DFT results

ordered Cd0.5Hg0.5Te in Pmc21, (110) surface, 8.0 Å thick film
functional: r²SCAN
mean distance to the nearest neighbour: 2.770 Å
distance between the film's outermost nuclei: 5.896 Å
shortest distance between two atoms: 2.720 Å

MnP-type palladium monogermanide in Pnma, (001) surface, 12.7 Å thick film
functional: GGA-PBE
mean distance to the nearest neighbour: 2.523 Å
distance between the film's outermost nuclei: 11.54 Å
shortest distance between two atoms: 2.505 Å